DFT results

| formula | method | Ta-N bond length to the leaving ligand in the reactant [Å] | Σ(Wiberg-Mayer bond orders) to the leaving ligand | k_rel (relaxed force constant) of the bond undergoing dissociation [N/m] | QTAIM charge of the leaving ligand in the reactant [e] | electronic bond dissociation energy without fragment relaxation [kJ mol⁻¹] |
|---|---|---|---|---|---|---|
| gas-phase reaction TaF4(NEt2) → TaF4 + NEt2 | PBE0-D3(BJ) | 1.915 | 1.17 | 409 | -0.35 | 438 |
| gas-phase reaction TaF4(NH2) → TaF4 + NH2 | PBE0-D3(BJ) | 1.941 | 1.13 | 429 | -0.46 | 460 |